Simulation summary

| formula | space group | functional | result |
|---|---|---|---|
| Bi1 C1 La3 | Pm-3m | r2SCAN+rVV10 | occupation n_5d per La atom 2.1; occupation n_4f per La atom 0.2; lanthanum 4f band centre (filled states only, Fermi level at zero) -1.54 eV; occupation n_2p per C atom 3.1; carbon 2p band centre (filled states only, Fermi level at zero) -2.01 eV; occupation n_6s per Bi atom 1.6 |
| Ag6 Al1 Zn5 | Cmmm | DFT (r2SCAN) | enthalpy of formation -0.03 eV/atom |